{"formula": "NbRhNi(010) surface", "sg": "Amm2", "case": "7.2 Å film", "xc": "HSEsol", "DOS near EF (about ±0.2 eV) [states/eV per atom]": 0.650}
{"formula": "SrIr2Si2", "case": "(100) film, about 8 Å thick (on the ordered crystal's own axes), with Ni for the outermost Ir", "xc": "PBEsol", "DOS near EF (about ±0.2 eV) [states/eV per atom]": 0.661}
{"formula": "BaPd2Ga", "sg": "Pmmn", "case": "(010) surface, 13.9 Å film", "xc": "r2SCAN+SOC", "DOS near EF (about ±0.2 eV) [states/eV per atom]": 0.447}
{"formula": "CoAuIn3(11-20) surface", "sg": "P3m1", "case": "6.7 Å film", "xc": "HISS", "DOS near EF (about ±0.2 eV) [states/eV per atom]": 0.361}
{"formula": "Fe5Co4", "sg": "I4/mmm", "case": "(110) surface, 17.8 Å film", "xc": "PBEsol", "DOS near EF (about ±0.2 eV) [states/eV per atom]": 0.784, "spin polarization near EF [%]": -56.05, "maximum site-projected spin moment [μ_B]": 2.777}
{"formula": "HfRuSi(100) surface", "sg": "Pnma", "case": "9.5 Å film", "xc": "BLYP", "DOS near EF (about ±0.2 eV) [states/eV per atom]": 0.770}
{"formula": "Au5CuBi4", "case": "(110) thin film, about 12 Å thick, with As for the outermost Bi", "xc": "r²SCAN", "DOS near EF (about ±0.2 eV) [states/eV per atom]": 0.481}
{"formula": "Ba2LaAg6", "sg": "P6/mmm", "case": "(10-10) surface, 7.2 Å film", "xc": "HSE12s", "remark": "doubtful", "DOS near EF (about ±0.2 eV) [states/eV per atom]": 0.622}
{"formula": "SrAg2Zn2(100) surface", "sg": "P4/nmm", "case": "8.9 Å film", "xc": "BEEF-vdW", "remark": "doubtful", "DOS near EF (about ±0.2 eV) [states/eV per atom]": 0.484}
{"formula": "LaYInGa", "case": "(110) thin film, about 8 Å thick, with Sn for the outermost In", "xc": "rev-vdW-DF2", "DOS near EF (about ±0.2 eV) [states/eV per atom]": 0.822}
{"formula": "Pt2ZnGe2", "case": "(11-20) thin film, about 9 Å thick (on the ordered crystal's own axes)", "xc": "HISS", "DOS near EF (about ±0.2 eV) [states/eV per atom]": 0.206}
{"formula": "Au2Cu(10-10) surface", "sg": "P-62m", "case": "6.5 Å film", "xc": "HSE06", "DOS near EF (about ±0.2 eV) [states/eV per atom]": 0.270}